compound & symmetry & system & theory & remark & result \\
\hline
CdSc2O4 & P-42m & - & PBEsol & - & mean electron effective mass 0.47 m_e \\
ZrCu2Sn & P63/mmc & (0001) biaxial strain, ε = -3.6% & r2SCAN & - & volume 16.2 Å³/atom \\
V2WNb2 & R-3m & in the V2WMn2 lattice & MACE-MPA-0 (machine-learned potential) & - & shear modulus (Hill average) 48.82 GPa; Young's modulus (Hill average) 140.8 GPa; elastic constant C11 492.0 GPa; elastic constant C12 381.6 GPa; elastic constant C13 376.7 GPa; elastic constant C33 429.8 GPa \\
SrMg2Bi2O8 & R-3 & - & mBEEF & doubtful: it includes the strain energy of another functional's geometry & formation energy -1.81 eV/atom \\
MgPdAu6 & I4/mmm & - & r2SCAN & - & formation energy -0.27 eV/atom \\
wolframite InTaO4 & P2/c & -0.5% biaxial strain in the (001) plane & PBEsol & - & mean electron effective mass 1.03 m_e \\
WPt7 & I4/mmm & - & PBEsol & - & volume 15.1 Å³/atom \\
Co3AuSn6 & R-3m & - & PBEsol & - & bulk modulus 111 GPa \\